Computed values

Q: What does rev-vdW-DF2 give for TiSnTe4 [P3m1]?
A: The DOS within ~0.2 eV of E_F is 0.599 states/eV per atom.

Task: estimate the r2SCAN+rVV10 result for trigonal Sn4PtSe10 [P-3m1, No. 164].
Answer: theoretical band gap 0.21 eV